| Formula | Space group | Case | Method | Result |
|---|---|---|---|---|
| MnFe₄ | C2/m, no. 12 | +3.6% biaxial strain in (001), no Poisson relaxation | PBEsol+DMFT | maximum dynamically screened moment of a d shell in the paramagnetic state 2.395 μ_B; largest instantaneous d-shell magnetic moment 2.949 μ_B |
| CrPd₆In | P4/mmm, no. 123 | under uniaxial strain of +1.5% in the [100] direction | PBEsol+DMFT | maximum dynamically screened moment of a d shell in the paramagnetic state 4.109 μ_B; largest instantaneous d-shell magnetic moment 4.237 μ_B |
| CaCoS₂O₈ | C2/m, no. 12 | under uniaxial strain of +1% in the [100] direction | PBEsol+DMFT | maximum dynamically screened moment of a d shell in the paramagnetic state 2.886 μ_B; largest instantaneous d-shell magnetic moment 2.906 μ_B |
| Co₅Al | P-62m, no. 189 | +2% biaxial strain in (0001), no Poisson relaxation | PBEsol+DMFT | maximum dynamically screened moment of a d shell in the paramagnetic state 0.665 μ_B; largest instantaneous d-shell magnetic moment 1.560 μ_B; effective mass enhancement 2.063 |
| Cu₂SnSiF₁₂ | P-1, no. 2 | - | PBEsol+DMFT | maximum dynamically screened moment of a d shell in the paramagnetic state 0.970 μ_B; largest instantaneous d-shell magnetic moment 0.987 μ_B |
| CoAu5 | P4/mmm | - | PBEsol+DMFT | maximum dynamically screened moment of a d shell in the paramagnetic state 1.798 μ_B; largest instantaneous d-shell magnetic moment 1.946 μ_B |
| Ru₂Co₂Ni₃ | Cmmm, no. 65 | with the lattice vectors of Fe₂Co₂Ni₃ | PBEsol+DMFT | maximum dynamically screened moment of a d shell in the paramagnetic state 0.838 μ_B; largest instantaneous d-shell magnetic moment 1.615 μ_B; effective mass enhancement 1.977 |
| GdNiO2 | R-3m | - | PBEsol+DMFT | maximum dynamically screened moment of a d shell in the paramagnetic state 1.030 μ_B; largest instantaneous d-shell magnetic moment 1.171 μ_B |
| Ti₂Fe₂Ir₂SnAl | P-4m2, no. 115 | under uniaxial strain of -1% in the [110] direction | PBEsol+DMFT | maximum dynamically screened moment of a d shell in the paramagnetic state 0.710 μ_B; largest instantaneous d-shell magnetic moment 1.794 μ_B; effective mass enhancement 2.050 |
| Ta₂Co | I4/mcm, no. 140 | - | PBEsol+DMFT | maximum dynamically screened moment of a d shell in the paramagnetic state 0.077 μ_B; largest instantaneous d-shell magnetic moment 1.435 μ_B; effective mass enhancement 1.075 |
| HfCuF₆ | R-3, no. 148 | - | PBEsol+DMFT | maximum dynamically screened moment of a d shell in the paramagnetic state 0.960 μ_B; largest instantaneous d-shell magnetic moment 0.982 μ_B |
| D1a WNi₄ | - | with the lattice vectors of MnNi₄ | PBEsol+DMFT | maximum dynamically screened moment of a d shell in the paramagnetic state 0.077 μ_B; largest instantaneous d-shell magnetic moment 1.037 μ_B; effective mass enhancement 1.336 |
| HfCoGe | Pnma, no. 62 | -2.4% equibiaxial strain in (001) | PBEsol+DMFT | maximum dynamically screened moment of a d shell in the paramagnetic state 0.206 μ_B; largest instantaneous d-shell magnetic moment 1.421 μ_B; effective mass enhancement 1.268 |
| Mo₂FeGaN | P4/mmm, no. 123 | - | PBEsol+DMFT | maximum dynamically screened moment of a d shell in the paramagnetic state 1.434 μ_B; largest instantaneous d-shell magnetic moment 2.077 μ_B |
| CrPt₅ | Pm, no. 6 | with the lattice vectors of CrAu₅ | PBEsol+DMFT | maximum dynamically screened moment of a d shell in the paramagnetic state 3.958 μ_B; largest instantaneous d-shell magnetic moment 4.108 μ_B |
| MnNbO₃ | R-3, no. 148 | - | PBEsol+DMFT | maximum dynamically screened moment of a d shell in the paramagnetic state 4.781 μ_B; largest instantaneous d-shell magnetic moment 4.806 μ_B |